DFT results

When the reaction Rh(hfac)(CO)2* + O* → Rh(CF3C(O)CC(CF3)O)(CO)2* + OH* on Rh(111) precovered with 7.6 O per nm² (1.57 nm² cell, hfac: hexafluoroacetylacetonate) is calculated with harmonic transition-state theory on optB88-vdW//rev-vdW-DF2 (remark: the same calculation in rev-vdW-DF2 missed its lab check on clean surfaces' barriers; the layer rearranges into a higher form than its reference, and a lower one may exist; the layer has a lower arrangement that the search missed; the barrier may be too high, as the path starts above the reactants' lowest state; the search may have missed a lower arrangement of the layer; may be too fast, as any rise to the separated fragments isn't counted), the base-10 logarithm of the per-site forward rate constant in s⁻¹ at 200 °C and unit coverages is -14.3, the base-10 logarithm of the per-site forward rate constant in s⁻¹ at 300 °C and unit coverages is -9.6 and the base-10 logarithm of the per-site forward rate constant in s⁻¹ at 400 °C and unit coverages is -6.3.
When CC(O)CCHO* + O* -> CC(O)CCO* + OH* on Ir (100) is calculated with harmonic transition-state theory on RPBE//rev-vdW-DF2 (remark: a much lower path may exist), the base-10 logarithm of the per-site forward rate constant in s⁻¹ at 200 °C and unit coverages is 2.5, the base-10 logarithm of the per-site forward rate constant in s⁻¹ at 300 °C and unit coverages is 4.5, the base-10 logarithm of the per-site forward rate constant in s⁻¹ at 400 °C and unit coverages is 5.9 and the lg(k_rev/s⁻¹) at 300 °C, site-normalised, unit coverages is 1.9.
When the reaction Ru(CH3)Cp(CO)2* + H* → RuCp(CO)2* + CH4* on Ru(0001) precovered with 10.1 H per nm² (simulation cell of 1.59 nm² in the surface plane) is calculated with harmonic transition-state theory on r2SCAN+rVV10//rev-vdW-DF2 (remark: the same calculation in rev-vdW-DF2 missed its lab check on clean surfaces' barriers; the search may have missed a lower arrangement of the layer; may be too fast, as any rise to the separated fragments isn't counted), the base-10 logarithm of the per-site forward rate constant in s⁻¹ at 200 °C and unit coverages is 0.9, the base-10 logarithm of the per-site forward rate constant in s⁻¹ at 300 °C and unit coverages is 3.2 and the base-10 logarithm of the per-site forward rate constant in s⁻¹ at 400 °C and unit coverages is 4.9.